Calculated properties

HSE06 on r2SCAN geometries gives an O atom (bonded to 2 In and 2 Zn; to 3 In and 1 Zn without the defect; 3.67 Å from the defect) at interstitial H (charge +1; as a hydroxyl; nearest metals Zn at 2.4 Å, In at 2.5 Å, Ga at 2.6 Å, Ga at 2.9 Å and In at 2.9 Å) in amorphous 3:1:2 indium-gallium-zinc oxide (remark: such values missed their lab check; a learned potential made the glass; includes a lasting rearrangement of the glass) a C_Q(¹⁷O) of -2.63 MHz.
HSE06 on r2SCAN geometries gives an O atom (bonded to 2 In, 1 Ga and 1 Zn; 2.58 Å from the defect) at an O vacancy (charge 0; the missing O was bonded to 1 In, 2 Ga and 1 Zn; nearest metals In at 1.6 Å, Zn at 2.0 Å, Ga at 2.3 Å, Ga at 2.5 Å and Ga at 2.8 Å) in amorphous InGaZnO4 (a-InGaZnO4) (remark: such values missed their lab check; a learned potential made the glass) a C_Q(¹⁷O) of 4.74 MHz.
LAK on r2SCAN geometries gives an O atom (neighbours Zn at 1.90 Å (which has 3 O), Ga at 1.93 Å (4 O), Zn at 1.95 Å (4 O), Zn at 2.21 Å (4 O); 2.63 Å from the defect) at an O vacancy holding one H (charge +1; as H on metal; the missing O was bonded to 1 Ga and 3 Zn; nearest metals Ga at 1.7 Å, Zn at 2.1 Å, Zn at 2.4 Å, Zn at 2.8 Å and Zn at 3.3 Å) in amorphous 1:3:6 indium-gallium-zinc oxide (remark: such values missed their lab check; a learned potential made the glass) a C_Q(¹⁷O) of 3.65 MHz and an electric field gradient asymmetry parameter of 0.43.
LAK on r2SCAN geometries predicts that an O atom (bonded to 3 Ga and 1 Zn; to 2 Ga and 1 Zn without the defect; 2.51 Å from the defect) at an O vacancy holding two H (charge 0; as two H on metals; the missing O was bonded to 2 Ga and 1 Zn; nearest metals Ga at 1.9 Å, Ga at 2.0 Å, Zn at 2.2 Å, Ga at 3.1 Å and Ga at 3.2 Å) in amorphous 1:3:2 indium-gallium-zinc oxide (remark: such values missed their lab check; a learned potential made the glass) has a C_Q(¹⁷O) of -4.15 MHz.